Simulation summary

We ran r²SCAN on InGa5P3As3 (space group P3m1) and found that its harmonic average of the effective mass of holes over crystal directions is 0.238 m₀.

We ran PBEsol on In4PNSb2 (space group R3m) and found that its frequency of the lowest Γ-point optical mode (negative values denote imaginary frequencies) is 24.50 cm-1.

When WSe2 (P63/mmc) is measured, the smallest direct gap is 1.73 eV (2H). We ran mBJ+SOC on 2H-WSe2 (space group P63/mmc) and found that its theoretical smallest direct gap is 1.436 eV.

We ran LDA on ZrSn2S3Se3 (space group P3m1) (+1.5% uniaxial strain along [11-20], other dimensions held) and found that its energy relative to the unstrained structure is 1.856 meV/atom and its axial stress under uniaxial loading (tensile positive) is 1.783 GPa.

We ran PBEsol on Rb2AsOF5 (space group I4mm) ((110) in-plane biaxial strain of +1%, no out-of-plane cell relaxation) and found that its energy relative to the unstrained structure is 0.424 meV/atom and its mean biaxial stress (tension positive) is 0.378 GPa.

When Cd2Zn3S4Se (space group R3m) is calculated with PET-OMAD-S (machine-learned potential), the single-crystal elastic constant C44 is 19.72 GPa, the Poisson's ratio νH in the Hill approximation is 0.338, the longitudinal wave velocity of the polycrystalline aggregate is 4.522 km/s, the transverse sound velocity vt of the polycrystalline aggregate is 2.236 km/s and the ΘD (elastic) is 266.8 K.

When Ag4Zn2Ge (space group Cmmm) is calculated with WC, the near-Fermi-level density of states (DOS, window half-width ≈ 0.2 eV) is 0.191 states/eV per atom.

When PbZn3STe3 (space group R3m) is calculated with r²SCAN, the cell volume per atom is 30 Å^3/atom.

When ScGeS (space group P4/nmm) is calculated with r²SCAN, the formation enthalpy is -1.3 eV per atom.

When HfRhBi (space group F-43m) is calculated with LDA, the formation enthalpy is -0.7 eV per atom.

When Li5Ag3 (space group Cmmm) is calculated with PET-OMat-S (machine-learned potential) (remark: doubtful: it relaxed to a cell whose proportions differ from the given one's by over 8%), the bulk modulus K is 31 GPa.

When Ba3Hf3Sb2P4 (space group P-1) is calculated with PBEsol, the formation enthalpy is -1.0 eV per atom.

Measurements on InCuSe2 (chalcopyrite, I-42d) find a band gap of 1.04 eV. We ran r²SCAN on InCuSe2 (space group R-3m) and found that its theoretical VBM–CBM gap is 0.6 eV.

We ran PBEsol on Sr2Cd3O5 (space group Cmmm) and found that its theoretical VBM–CBM gap is 0.0 eV.

When TiSiC2 (space group R3m) is calculated with HSE06, the theoretical smallest direct gap is 2.198 eV.

When Mg2ScPd2 (space group C2/m) (-0.8% strain applied along the [001] axis) is calculated with PBEsol, the near-Fermi-level density of states (DOS, window half-width ≈ 0.2 eV) is 0.483 states/eV per atom, the energy relative to the unstrained structure is 0.204 meV/atom and the axial stress under uniaxial loading (tensile positive) is -0.302 GPa.

We ran SevenNet-l3i5 (machine-learned potential) on WRh5Al4 (space group P4/mmm) and found that its formation enthalpy is -0.9 eV per atom.

We ran PBEsol on WNb4 (space group C2/m) and found that its frequency of the lowest Γ-point optical mode (negative values denote imaginary frequencies) is 113.1 cm-1.

We ran r²SCAN on NaTbO2 (space group I41/amd) (+1% biaxial strain in the (001) plane) and found that its highest spin moment of any atom is 5.882 Bohr magnetons, its energy relative to the unstrained structure is 2.036 meV/atom and its mean biaxial stress (tension positive) is 2.345 GPa.

We ran SCAN+rVV10 on AlBiO2 (space group C2/m) and found that its near-Fermi-level density of states (DOS, window half-width ≈ 0.4 eV) is 0.134 states/eV per atom.

When Zn5SSe2Te2 (space group R3m) is calculated with HSE06, the theoretical VBM–CBM gap is 0.0 eV.

When Ce2N2S (space group P-3m1) is calculated with RPA@r2SCAN, the formation enthalpy is -1.9 eV per atom.

When LaNiSi2 (space group R-3m) (on the lattice of SrNiSi2) is calculated with MS1, the near-Fermi-level density of states (DOS, window half-width ≈ 0.2 eV) is 0.381 states/eV per atom and the average Fermi velocity is 5.938 10⁵ m/s.

We ran PBEsol on Sc3HfTa2P6 (space group C2/m) and found that its formation enthalpy is -1.2 eV per atom.

When Li2CdSiTe4 (space group I-42m) is calculated with MS1, the theoretical smallest direct gap is 1.717 eV.

When Ga2SbS4 (space group I4/m) ((001)-plane biaxial strain: +0.8%) is calculated with HSE06, the frequency of the lowest Γ-point optical mode (negative values denote imaginary frequencies) is -46.85 cm-1.

We ran SevenNet-l3i5 (machine-learned potential) on Hf4SnPbAs6 (space group I-42m) ((100)-plane biaxial strain: +1.6%) and found that its frequency of the lowest Γ-point optical mode (negative values denote imaginary frequencies) is 29.92 cm-1.

When BaLu2O4 (space group Fd-3m) is calculated with r2SCAN50, the cell volume per atom is 17 Å^3/atom.

When Ti4GeSiC2 (space group P-6m2) is calculated with r²SCAN, the crystallographic density Dx is 5.021 g/cm3, the avg. NN distance rNN is 2.264 Å, the lattice constant a is 3.066 Å, the unit cell dimension c is 12.85 Å and the ⟨d⟩ from the Ge site to its 12 NNs is 2.899 Å.

When Al4NPAs2 (space group Pm) (using the Ga4NPAs2 cell parameters) is calculated with r²SCAN, the frequency of the lowest Γ-point optical mode (negative values denote imaginary frequencies) is 92.88 cm-1.

We ran r²SCAN on TaMo3 (space group Immm) (shear strain of +1.5% between the [010] and [001] directions) and found that its avg. NN distance rNN is 2.737 Å, its shortest Ta–neighbor distance in the first coordination shell is 2.757 Å and its longest center-to-vertex distance in the Ta coordination polyhedron is 2.787 Å.

When Hg5SSeTe3 (space group R3m) (-1% uniaxial strain along [0001]) is calculated with SOGGA (remark: without LO-TO splitting), the top zone-centre optical mode is 246 cm-1.